Simulation summary

Crystal  Space group  Case  Theory  Remark  Result
Ta2Ag  P4/nmm, #129  at the lattice parameters of Ta2Pd  vdW-DF-cx  -  average DOS within approximately ±0.2 eV of the Fermi level 0.628 states/eV per atom
La2PtCu  Amm2, #38  (100)-plane biaxial strain: -1.2%  mBEEF  -  average DOS within approximately ±0.2 eV of the Fermi level 0.861 states/eV per atom; mean magnitude of the group velocity on the Fermi surface 3.910 10⁵ m/s
ZrTaMo2  Fm-3m, #225  -  TM  -  average DOS within approximately ±0.2 eV of the Fermi level 1.179 states/eV per atom; mean magnitude of the group velocity on the Fermi surface 5.057 10⁵ m/s
ordered Zr0.25Ti0.75Si  Cm, #8  -  PBEsol  -  average DOS within approximately ±0.2 eV of the Fermi level 0.381 states/eV per atom
LaCu2AsP  I4mm  on the lattice of LaRu2AsP  LDA  -  average DOS within approximately ±0.2 eV of the Fermi level 0.365 states/eV per atom
TiMoCN  I-4m2, #119  at the lattice parameters of TiNbCN  vdW-DF3-opt1  -  average DOS within approximately ±0.2 eV of the Fermi level 0.612 states/eV per atom
Ir2CoNi  C2/m, #12  [100] axis strained uniaxially by +0.75%  HSE06  -  average DOS within approximately ±0.2 eV of the Fermi level 0.410 states/eV per atom; spin polarization ratio near the Fermi energy -23.57 %; maximum spin magnetic moment on a single atom 2.394 μ_B; ΔE vs. the undeformed cell 1.014 meV/atom; uniaxial stress (+ tensile, − compressive) 3.184 GPa
LaCuAlSi2  I4mm, #107  at the lattice parameters of LaPtAlSi2  r²SCAN  -  average DOS within approximately ±0.2 eV of the Fermi level 0.235 states/eV per atom; Drude ħω_p (rms average over x, y and z) 5.118 eV; unscreened plasma energy in the basal plane 5.957 eV; ω_p ∥ c 2.760 eV; direction-averaged ρλ 18.78 10⁻¹⁶ Ω m²; ρλ figure of merit for basal-plane transport 14.25 10⁻¹⁶ Ω m²
Ti2GaB6  R-3m  -  r2SCAN+rVV10  -  average DOS within approximately ±0.2 eV of the Fermi level 0.188 states/eV per atom
TiWP  Pmmn, #59  -  HSE03  -  average DOS within approximately ±0.2 eV of the Fermi level 0.497 states/eV per atom
Ta2RuCu  Cmmm, #65  -  PBEsol  -  average DOS within approximately ±0.2 eV of the Fermi level 0.720 states/eV per atom; mean magnitude of the group velocity on the Fermi surface 4.848 10⁵ m/s; Hill-averaged shear modulus G_H 74.68 GPa; Young's modulus (Voigt–Reuss–Hill average) 202.6 GPa; Drude ħω_p (rms average over x, y and z) 5.958 eV; direction-averaged ρλ 7.935 10⁻¹⁶ Ω m²
WCo3Al2  P4/mmm, #123  -  MS-PBEl  -  average DOS within approximately ±0.2 eV of the Fermi level 0.385 states/eV per atom
Ag5Sn  R32  on the lattice of Pd5Sn  HSE06  -  average DOS within approximately ±0.2 eV of the Fermi level 0.198 states/eV per atom
MoRu4Al3  P4/mmm, #123  -  SCAN  -  average DOS within approximately ±0.2 eV of the Fermi level 0.327 states/eV per atom
SrPdAuSi2  I-4m2, #119  [110] axis strained uniaxially by +1.2%  PBEsol  -  average DOS within approximately ±0.2 eV of the Fermi level 0.445 states/eV per atom; ΔE vs. the undeformed cell 0.603 meV/atom; uniaxial stress (+ tensile, − compressive) 0.911 GPa
WFe3Si2  P4/mmm, #123  [100] axis strained uniaxially by -0.75%  PBEsol  -  average DOS within approximately ±0.2 eV of the Fermi level 0.549 states/eV per atom; ΔE vs. the undeformed cell 0.892 meV/atom; uniaxial stress (+ tensile, − compressive) -3.281 GPa
TaOs2In  Fm-3m, #225  -  PBEsol  -  average DOS within approximately ±0.2 eV of the Fermi level 0.062 states/eV per atom; Hill-averaged shear modulus G_H 127.6 GPa; Young's modulus (Voigt–Reuss–Hill average) 330.7 GPa; elastic tensor component C11 409.2 GPa; elastic tensor component C12 200.9 GPa; elastic tensor component C44 146.2 GPa
Pd2Cd5Au  Cmmm  -  PBEsol  -  average DOS within approximately ±0.2 eV of the Fermi level 0.331 states/eV per atom
RuSn2  I4/mcm, #140  -  optB88-vdW  -  average DOS within approximately ±0.2 eV of the Fermi level 0.634 states/eV per atom
FePdPt2  P4/mmm  +1.5% uniaxial strain along [110]  LAK  -  average DOS within approximately ±0.2 eV of the Fermi level 0.547 states/eV per atom; mean magnitude of the group velocity on the Fermi surface 4.421 10⁵ m/s; maximum spin magnetic moment on a single atom 3.572 μ_B
ScTiMn4  F-43m, #216  -  r²SCAN  doubtful  average DOS within approximately ±0.2 eV of the Fermi level 0.445 states/eV per atom; spin polarization ratio near the Fermi energy 54.27 %; maximum spin magnetic moment on a single atom 1.451 μ_B
VSn  R-3m  -  LDA  -  average DOS within approximately ±0.2 eV of the Fermi level 1.301 states/eV per atom; mean magnitude of the group velocity on the Fermi surface 2.766 10⁵ m/s; total energy with respect to the P6/mmm structure 372.5 meV/atom
Co2AlGe  P4/mmm, #123  -  PBEsol  -  average DOS within approximately ±0.2 eV of the Fermi level 0.393 states/eV per atom; mean magnitude of the group velocity on the Fermi surface 4.477 10⁵ m/s; spin polarization ratio near the Fermi energy 22.75 %; Hill-averaged shear modulus G_H 90.46 GPa; Young's modulus (Voigt–Reuss–Hill average) 235.6 GPa; elastic tensor component C11 331.3 GPa
vanadium diphosphide  C2/m, #12  -  r²SCAN  -  average DOS within approximately ±0.2 eV of the Fermi level 0.131 states/eV per atom
TaNbW4Mo2  P-4m2, #115  -  SCAN+rVV10  -  average DOS within approximately ±0.2 eV of the Fermi level 0.404 states/eV per atom
W3Rh5  Amm2, #38  under 3 GPa  r²SCAN  -  average DOS within approximately ±0.2 eV of the Fermi level 0.758 states/eV per atom
hexagonal dinickel phosphide  -  -  MS-B86bl  -  average DOS within approximately ±0.2 eV of the Fermi level 0.565 states/eV per atom
VZn2Al  P4/mmm, #123  -  HISS+SOC  -  average DOS within approximately ±0.2 eV of the Fermi level 0.200 states/eV per atom; mean magnitude of the group velocity on the Fermi surface 6.869 10⁵ m/s
vanadium(III) nitride  P-62m, #189  -  HSE06  -  average DOS within approximately ±0.2 eV of the Fermi level 0.194 states/eV per atom
ordered RhCd0.5Hg1.5  Cmmm, #65  -  r2SCAN+D3(BJ)  -  average DOS within approximately ±0.2 eV of the Fermi level 0.338 states/eV per atom
germanium  -  -  WC  -  average DOS within approximately ±0.2 eV of the Fermi level 0.021 states/eV per atom
BaPtSnGe2  I4mm  -  BEEF-vdW  -  average DOS within approximately ±0.2 eV of the Fermi level 0.397 states/eV per atom